Calculated properties

ωB97M-V//ωB97X-D3(BJ) gives the loss of Cl⁻ from the loosely bound AgCl(N2)⁻ complex to give Ag(N2) in the gas phase (remark: not checked against measurements; a ligand is only loosely held, with no true bond) a ΔE_diss(0 K) of 1.21 eV.